Simulation summary

Ti(cyclo[CCHCHCHCHCH])(C6H6) adsorbed on Al-terminated Al3Ti(110) by rev-vdW-DF2 → shortest Ti-Al distance (adsorbate Ti, surface Al) 2.81 Å, shortest adsorbate-surface Ti-Ti bond length 2.87 Å, shortest C-Al distance (adsorbate C, surface Al) 2.07 Å, longest Ti-C bond length in the adsorbate 2.43 Å, largest C-C bond length inside the adsorbate 1.44 Å